{"formula": "ordered MoS0.5Se1.5", "sg": "P3m1", "case": "Se_Mo (q = 0) (next to 6 Se), 24 atoms per supercell", "xc": "r2SCAN+D3(BJ)", "calculated largest energy gap near the Fermi level [eV]": 0.348, "calculated electronic gap between occupied and empty levels [eV]": 0.020}